Calculated properties

At the HSE06 level, ScMn₂Ba₃O₉ (No. 164) shows a theoretical band gap Eg of 0.00 eV.